DFT results

When a zirconium vacancy defect in m-ZrO2 (charge -1, spin 1/2, about C1 symmetry, nucleus: O with 1 O at 1.31 Å and 1 Zr at 2.75 Å, part of the defect and with the most spin) is calculated with DFT-HSE06 (remark: the state is in doubt), the isotropic part of the ¹⁷O hyperfine tensor is -51.2 MHz, the anisotropic part b of the ¹⁷O hyperfine interaction (A∥ = a_iso + 2b) is -109 MHz, the e²qQ/h for ¹⁷O is 17.9 MHz, the asymmetry parameter η is 0.64, the spin density integrated over the atom's Voronoi cell is 0.635 electrons and the net s-electron spin within the atom's projector augmented-wave sphere is 0.011 electrons.
When Mg on Si's site next to P on Si's site in α-quartz SiO2 (P3221) (charge 0, spin 1/2, about C1 symmetry, nucleus: O with 1 Si at 1.56 Å and 1 Mg at 1.83 Å, 3.05 Å from the atom with the most spin) is calculated with DFT-HSE06 (remark: HSE06, which gave the structure, may spread the hole too far), the isotropic part of the ¹⁷O hyperfine tensor is -1.62 MHz, the anisotropic part b of the ¹⁷O hyperfine interaction (A∥ = a_iso + 2b) is -4.69 MHz, the e²qQ/h for ¹⁷O is -2.44 MHz, the asymmetry parameter η is 0.37, the spin density integrated over the atom's Voronoi cell is 0.027 electrons and the integrated p spin density inside the atomic PAW sphere is 0.024 electrons.
We ran r2SCAN on HSE06 geometries on a gallium vacancy defect next to hydrogen at an interstitial site in monoclinic Ga2O3 (charge -1, spin 1/2, on the Ga site with 4 O at a mean 1.84 Å, about Cs symmetry, nucleus: O with 2 Ga at 1.98 Å, with the most spin) (remark: in a test radical the isotropic part was over 25% off the all-electron value) and found that its isotropic part of the ¹⁷O hyperfine tensor is -102 MHz and its anisotropic part b of the ¹⁷O hyperfine interaction (A∥ = a_iso + 2b) is -131 MHz.
We ran PBEsol on HSE06 geometries on a hafnium vacancy defect in HfZrO4 (Pc, No. 7) (polar orthorhombic phase, Hf and Zr in alternate (001) planes, charge -1, spin 1/2, about C1 symmetry, nucleus: O with 1 O at 1.32 Å and 1 Zr at 2.42 Å, part of the defect and with the most spin) (remark: the state is in doubt) and found that its isotropic part of the ¹⁷O hyperfine tensor is -25.1 MHz, its anisotropic part b of the ¹⁷O hyperfine interaction (A∥ = a_iso + 2b) is -90.0 MHz, its e²qQ/h for ¹⁷O is 15.3 MHz and its spin density integrated over the atom's Voronoi cell is 0.540 electrons.
When nickel at an interstitial site in baddeleyite-type HfO2 (charge +1, spin 1/2, about Ci symmetry, nucleus: O with 4 Hf at 2.14 to 2.28 Å, 2.68 Å from the atom with the most spin, mean of 2 alike) is calculated with r2SCAN on HSE06 geometries (remark: in a test radical the isotropic part was over 25% off the all-electron value), the isotropic part of the ¹⁷O hyperfine tensor is 4.69 MHz and the anisotropic part b of the ¹⁷O hyperfine interaction (A∥ = a_iso + 2b) is -0.18 MHz.
We ran DFT-HSE06 on an oxygen vacancy defect next to hydrogen at an interstitial site in HfSiO4 (I4_1/amd, No. 141) (charge -2, spin 1/2, about C1 symmetry, nucleus: O with 1 Si at 1.62 Å and 2 Hf at 2.17 to 2.19 Å, 3.7 Å from the atom with the most spin) and found that its isotropic part of the ¹⁷O hyperfine tensor is -11.3 MHz, its anisotropic part b of the ¹⁷O hyperfine interaction (A∥ = a_iso + 2b) is -2.52 MHz, its e²qQ/h for ¹⁷O is -2.87 MHz, its asymmetry parameter η is 0.89, its spin density integrated over the atom's Voronoi cell is 0.044 electrons and its net s-electron spin within the atom's projector augmented-wave sphere is 0.001 electrons.
We ran PBEsol on HSE06 geometries on an oxygen vacancy defect in hexagonal La2O3 (charge -1, spin 1/2, on the O site with 6 La at a mean 2.73 Å, about C3v symmetry, nucleus: O with 4 La at 2.31 to 2.40 Å, 2.37 Å from the atom with the most spin, mean of 3 alike) (remark: this charge is never the stable one; the defect's images may have set the spin's place) and found that its isotropic part of the ¹⁷O hyperfine tensor is 0.33 MHz, its anisotropic part b of the ¹⁷O hyperfine interaction (A∥ = a_iso + 2b) is -2.32 MHz, its e²qQ/h for ¹⁷O is 0.85 MHz and its spin density integrated over the atom's Voronoi cell is 0.052 electrons.
We ran DD-PBE0 on HSE06 geometries on fluorine substituting for oxygen next to a zinc vacancy defect in zincite (ZnO) (charge 0, spin 1/2, about C1 symmetry, nucleus: O with 3 Zn at 1.89 Å, 3.53 Å from the atom with the most spin) and found that its isotropic part of the ¹⁷O hyperfine tensor is -3.26 MHz, its anisotropic part b of the ¹⁷O hyperfine interaction (A∥ = a_iso + 2b) is -3.69 MHz, its e²qQ/h for ¹⁷O is 3.49 MHz and its spin density integrated over the atom's Voronoi cell is 0.021 electrons.